Crystal, Case, Functional, Remark, Result
"SiMe3Cl adsorbed on dried amorphous SiO2, with strained, exposed Si and 1.4 free OH per nm²", "non-dissociative adsorption, θ = 0.69 nm⁻²", r2SCAN+rVV10, "this method missed its lab check; one small patch, and a learned potential made the glass; the surface is metastable, as it has a lower form", "electronic adsorption energy ΔE_ads, exothermic negative -0.69 eV"
"iPrOH adsorbed on chlorinated monoclinic HfO2(-111), with 2.3 terminal Cl and 6.9 bridging Cl per nm²", "non-dissociative adsorption, θ = 0.76 nm⁻²", r2SCAN+rVV10, not checked against measurements, "electronic adsorption energy ΔE_ads, exothermic negative -0.63 eV"
MoO2I on Si-terminated tetragonal MoSi2(112), -, optB88-vdW//rev-vdW-DF2, the same calculation in rev-vdW-DF2 missed its lab check; the surface itself rearranges, adsorbate binding energy (negative = attractive) -5.00 eV; formation energy w.r.t. Mo(s) + HI(g) + H2O(g) + H2(g) -3.56 eV
"Hf(NMe2)4 adsorbed on bare CoSi2(111), ending in a Si-Co-Si trilayer", "coverage 0.91 per nm², intact", r2SCAN+rVV10, not checked against measurements, "electronic adsorption energy ΔE_ads, exothermic negative -3.88 eV"
CoCp(CO)2 adsorbed on β-Si3N4(0001) with 6.0 F and 6.0 NH per nm², "coverage 0.67 per nm², intact", ωB97M-V//r2SCAN+rVV10, not checked against measurements, "electronic adsorption energy ΔE_ads, exothermic negative -0.66 eV"
NH3 adsorbed on Ru(0001) in the presence of 1.3 preadsorbed ethylbenzene molecules per nm², "1.59 nm² cell, PhEt: ethylbenzene", r2SCAN+rVV10//rev-vdW-DF2, the same calculation in rev-vdW-DF2 missed its lab check on clean surfaces, adsorbate binding energy (negative = attractive) -1.10 eV
"H2S adsorbed on GaAs(100)-(2×2), ending in As-S pairs", "non-dissociative adsorption, θ = 0.78 nm⁻²", rev-vdW-DF2//r2SCAN+rVV10, not checked against measurements, "electronic adsorption energy ΔE_ads, exothermic negative -0.35 eV"
"AlMe3 adsorbed on bare Ge(111), with adatoms and rest atoms (2×2)", "non-dissociative adsorption, θ = 0.60 nm⁻²", HSE06-D3//r2SCAN+rVV10, "the same calculation in r2SCAN+rVV10 missed its lab check; counts from the monomer, though the vapour can be largely dimers; at best metastable, as a reacted form is lower in r2SCAN+rVV10", "electronic adsorption energy ΔE_ads, exothermic negative -1.09 eV"